Simulation summary

the reaction Mo(CH2CHCH2)Cp(CO)2* → MoCp(CO)2* + CH2CHCH2* on Mo(110) precovered with 1.1 (Cp) per nm², 1.75 nm² cell / harmonic transition-state theory on optB88-vdW//rev-vdW-DF2 (remark: the same calculation in rev-vdW-DF2 missed its lab check on clean surfaces' barriers; it may split as it lands; the saddle has no imaginary mode on a rigid slab; may be too fast, as any rise to the separated fragments isn't counted) / log10 of the forward rate constant in s⁻¹ (200 °C) 12.2 / log10 of the forward rate constant in s⁻¹ (300 °C) 12.3 / log10 of the forward rate constant in s⁻¹ (400 °C) 12.4
the gas-phase dissociative electron attachment e⁻ + OsH → Os⁻ + H / B2GP-PLYP-D3(BJ)//ωB97X-D3(BJ) (remark: not checked against measurements) / thermochemical threshold energy at 0 K 1.62 eV
amorphous InGaZnO_x (In/Ga/Zn molar ratio 4/2/3), O atom (bonded to 1 In, 1 Ga and 1 Zn; 4.00 Å from the defect) at interstitial H (charge -1; as a hydroxyl; nearest metals In at 2.3 Å, In at 2.5 Å, Zn at 2.5 Å, In at 2.6 Å and In at 2.8 Å) / HSE06 on r2SCAN geometries (remark: such values missed their lab check; a learned potential made the glass; metals trap two of the electrons, and in HSE06 such forms are almost never as stable as charge +1) / quadrupole coupling C_Q of ¹⁷O 4.95 MHz
gas-phase dissociative electron attachment e⁻ + TeMe(NCO) → TeMe⁻ + NCO / CCSD(T)//ωB97X-D3(BJ) (remark: not checked against measurements) / thermochemical threshold energy at 0 K 0.92 eV
gas-phase ion-pair formation e⁻ + RhCp(N2) → Rh(N2)⁺ + Cp⁻ + e⁻ / B2GP-PLYP-D3(BJ)//ωB97X-D3(BJ) (remark: not checked against measurements; a ground state's spin is unsure) / thermochemical threshold energy at 0 K 8.74 eV
InGaZnO4 (amorphous, low density, 5.53 g/cm³), O atom (bonded to 1 In, 1 Ga and 2 Zn; 3.05 Å from the defect) at interstitial H (charge +1; as a hydroxyl; nearest metals Ga at 2.5 Å, In at 2.7 Å, In at 2.7 Å, In at 2.8 Å and Zn at 3.1 Å) / r2SCAN (remark: such values missed their lab check; a learned potential made the glass) / quadrupole coupling C_Q of ¹⁷O -2.68 MHz / field-gradient asymmetry η 0.66
amorphous SiO2 after drying, with exposed, strained Si and a free OH coverage of 1.4 per nm², MoCl5 adsorbed on a full inhibitor layer of aniline (bound by aniline → C6H6N* + H*; 1.4 per nm²), less one molecule per cell,, 1.45 nm² surface unit cell / transition-state theory on rev-vdW-DF2//r2SCAN+rVV10 (remark: not checked against measurements; one patch of a glass that a learned potential made; the slab has a lower form; with estimated vibrations) / Arrhenius activation energy of molecular desorption (400 °C) 0.58 eV / log10 of the rate constant of molecular desorption in s⁻¹ (250 °C) 11.7 / log10 of the rate constant of molecular desorption in s⁻¹ (400 °C) 12.9
NH2/NH3-terminated AlN(0001), with NH2 on 3/4 and NH3 on 1/4 of the topmost Al atoms, reaction NH2* + BuSH → SBu* + NH3 (BuSH = butanethiol), 1.00 nm² surface unit cell / HSE06-D3(BJ)//r2SCAN+rVV10 (remark: not checked against measurements; the polar slab has an unscreened field) / reaction energy (from the separated reactants to the adsorbed products) -0.24 eV / reaction energy (from the separated reactants to the separated products) 0.03 eV / desorption energy of the gaseous product 0.28 eV
Ge_Ga at the 180° (10-10) domain wall in wurtzite GaN, zigzag inversion domain boundary (IDB*), charge state q = +1, one defect per 99 Å² of wall, planar wall motion / LDA on r2SCAN+rVV10 geometries (remark: not checked against measurements) / barrier for the same area of wall without the defect 3.459 eV
amorphous Al2O3 bearing 7.2 fluorine atoms per square nanometer, surface Al atom (bonded to F and 3 O; 1.6 Å below the adsorbate-free surface's top heavy atom) beside intact adsorbed H2O, coverage = 0.90/nm2 / HSE06 ΔSCF on r2SCAN+rVV10 geometries (remark: its lab check passed, but had no case like this; one small patch, and a learned potential made the glass; the surface is metastable, as it has a lower form; its calibration, in a metal, may not carry over; a bond of the surface opens) / core-level Al 2p3/2 binding energy (from the vacuum level of the adsorbate-free surface, calibrated to one measured line) 81.09 eV
reaction Rh(hfac)(CO)2(g) + 3 (CH3)2NNH2(g) → Rh(s) + 3 CH3NCH2(g) + 3 HCN(g) + 4 CO(g) + 1/2 H2(g) + 6 HF(g), hfac: hexafluoroacetylacetonate / CCSD(T) with measured sublimation enthalpies / reaction enthalpy at 298 K 1.66 eV
the gas-phase ion-pair formation e⁻ + Ru(CO)4(NH3) → Ru(CO)3(NH3)⁻ + CO⁺ + e⁻ / ωB97M-V//ωB97X-D3(BJ) (remark: not checked against measurements) / thermochemical threshold energy at 0 K 14.81 eV
perovskite LaLuO3, stress-free, space group Pnma, pseudocubic axes a ≤ b ≤ c / LDA (remark: this method missed its lab check) / lattice constant a 4.101 Å / lattice constant b 4.107 Å / lattice constant c 4.107 Å / volume per formula unit 69.15 Å³
Ir(111) surface with a 1/4 ML (2×2) oxygen overlayer in fcc hollow sites, Cl atom (bonded to Si; one of 3 alike) of intact adsorbed SiCl4, coverage = 0.98/nm2 / PBEsol ΔSCF on r2SCAN+rVV10 geometries (remark: its lab check passed, but had no case like this; at best metastable, as a reacted form is lower) / core-level Cl 2p3/2 binding energy (from the Fermi level, calibrated to one measured line) 200.02 eV
Re adatom on a free-standing 1H-MoS2 monolayer containing a single top-layer S vacancy, at its adsorption site for approach from above / r2SCAN+rVV10 / Bader charge of Re 0.22 e / Hirshfeld moment of Re 2.70 μB / net spin moment 3 μB / shortest Re-Mo distance 2.62 Å
the aqueous equilibrium [CoF2(H2O)4]⁺ ⇌ [CoF2(OH)(H2O)3] + H⁺ / r2SCAN-D4/SMD//B3LYP-D4 with no outer waters and a literature proton hydration energy (remark: the same calculation in ωB97M-V/SMD missed its lab check; the method's mean absolute error on like measurements is 4.0 log units; a closed shell was kept, though an open one is lower) / pKa at 25 °C 2.2
NiLuSi2 (Cmcm, #63), geometry optimized at the r²SCAN level, axis convention a < c < b / LAK + Boltzmann transport with a constant mean free path (remark: the same calculation in r2SCAN missed its lab check; a component's sign depends on the scattering that is assumed) / ordinary weak-field Hall coefficient at 295 K (negative if electron-like) (field along a) 3.73 ×10⁻¹⁰ m³/C / ordinary weak-field Hall coefficient at 295 K (negative if electron-like) (field along b) 0.922 ×10⁻¹⁰ m³/C / ordinary weak-field Hall coefficient at 295 K (negative if electron-like) (field along c) 0.596 ×10⁻¹⁰ m³/C / ordinary weak-field Hall coefficient at 295 K (negative if electron-like) (averaged over directions) 1.75 ×10⁻¹⁰ m³/C
gaseous IrF2⁻, anion of: iridium difluoride / ωB97M-V//ωB97X-D3(BJ) / ground-state spin multiplicity 3
baddeleyite (zirconium dioxide), substitutional carbon on the oxygen site, charge +1, spin 1/2, on the O site with 3 Zr at a mean 2.09 Å, about C1 symmetry, nucleus: Zr with 6 O at 2.05 to 2.30 Å and 1 C at 2.50 Å, 2.5 Å from the atom with the most spin / DD-PBE0 on HSE06 geometries (remark: this charge is never the stable one) / quadrupole coupling eQVzz/h of ⁹¹Zr -31.5 MHz / net spin on the atom (in its Voronoi cell) 0.095 electrons
perovskite (SrTiO3)_4 containing 1 substitutional Hf at Ti positions, (001) film coherently strained to SrVO3, space group P4, pseudocubic axes with a ≤ b / LDA (remark: the same calculation in r2SCAN+rVV10 missed its lab check; for one orientation of the dopants; the cell is polar, so this may be a frozen ferroelectric's response; r2SCAN+rVV10 missed a lab check of how strain shifts anatase's soft mode; omits the quantum motion that keeps real SrTiO3 non-polar) / soft-mode frequency along a 141 cm-1 / soft-mode frequency along b 141 cm-1 / soft-mode frequency along c 135 cm-1 / soft-mode share of the ionic permittivity along a 0.12 / soft-mode share of the ionic permittivity along b 0.12 / soft-mode share of the ionic permittivity along c 0.21
layered hexagonal (held flat) GaN with Sc on 8.33% of the cation sites, clamped to the wurtzite phase's (0001) plane at -2% biaxial strain, one quasi-random Ga44Sc4N48 cell / r2SCAN+rVV10 (remark: not checked against measurements) / energy relative to the wurtzite film 624.9 meV per formula unit
RuAl (110) face, CsCl-type, carrying 8.0 deposited fluorine atoms per square nanometre, put down at random and annealed, averaged over 2 configurations, surface cell area 101 Å² / PBEsol + Boltzmann transport (remark: the same calculation in r2SCAN missed its lab check on pure metals) / diffuseness 1 - p of electron scattering (share of drift momentum lost, 0 if specular) 0.758 / added resistivity times thickness per surface of a thick film (averaged over current directions) 8.24 μΩ cm nm / added resistivity times thickness per surface of a thick film (current along [001]) 4.30 μΩ cm nm / added resistivity times thickness per surface of a thick film (current along [1-10]) 12.19 μΩ cm nm
the gas-phase reaction AsH2(OEt) → AsH + EtOH / ωB97M-V//PBE0-D3(BJ) (remark: not checked against measurements; the products need a change of spin) / activation enthalpy at 298 K (one step) 211.7 kJ/mol / Gibbs energy of activation at 298 K and 1 bar (one step) 210 kJ/mol / Gibbs energy of activation at 500 K and 1 bar (one step) 208 kJ/mol / Gibbs energy of activation at 700 K and 1 bar (one step) 207 kJ/mol
unimolecular decomposition of RuOCl(g) to RuCl(g) and O(g) / ωB97M-V//ωB97X-D3(BJ) (remark: not checked against measurements; unsure, as CCSD(T) disagrees; a ground state's spin is unsure) / bond dissociation energy at 0 K 4.37 eV